TeSeO4 (space group Cc), gap: HSE06, wavelength: 589, thickness: 500
functional: r²SCAN+rVV10 with independent particles and HSE06's gap, where absorption reaches 1 per μm
remark: by direct transitions alone, 0.14 eV above the indirect gap
photon energy at which absorption reaches 1 per μm: 4.32 eV

Hf2Au3NaO6 (space group C2/m)
functional: r2SCAN
formation energy: -2.12 eV per atom